Computed values

[r²SCAN] AgGa(SO4)2 in C2/m: principal EFG component Vzz at the S site = -3.18 ×10²¹ V/m², EFG asymmetry parameter η at the S site = 0.22, abs(CQ) for S = 5.34 MHz, highest nuclear quadrupole resonance frequency of sulfur = 2.69 MHz
[r²SCAN+rVV10] C12H18Cl2N2O2 in P-1: formation enthalpy = -0.29 eV atom⁻¹
[r²SCAN] ScHf3Ru4 in Pmmm: atomic volume = 16.7 Å³/atom
[r²SCAN shifted to the HSE06 gap] Ca10(PO4)6Te in P-3: refractive index extrapolated to infinite wavelength = 1.75, ion-clamped dielectric constant = 3.06, index of refraction at 589 nm = 1.77, long-wavelength refractive-index anisotropy = 0.017, 589 nm birefringence = 0.021, Abbe value = 43
[r²SCAN] CsCl-type LuAu: closest Lu–Au contact distance = 3.03 Å
[r²SCAN] FeCo14Ge in P4/mmm: 3d-projected local density of states at the Fermi level per eV per iron atom = 0.63, 3d-projected local density of states at the Fermi level per eV per cobalt atom = 0.61, 4s-projected local density of states at the Fermi level per eV per germanium atom = 0.057, 4p-projected local density of states at the Fermi level per eV per germanium atom = 0.24
[r²SCAN] Fr3NaCd2F9 in P-3m1: 4d-projected local density of states at the Fermi level per eV per cadmium atom = 0.34, 2p-projected local density of states at the Fermi level per eV per fluorine atom = 0.33
[r²SCAN] KLiPO3F·H2O in P21/c: O 2p electron count per atom (filled states) = 5.1, normalized first moment of the occupied O 2p projected density of states about the VBM = -2.41 eV, F 2p electron count per atom (filled states) = 5.6, normalized first moment of the occupied F 2p projected density of states about the VBM = -5.00 eV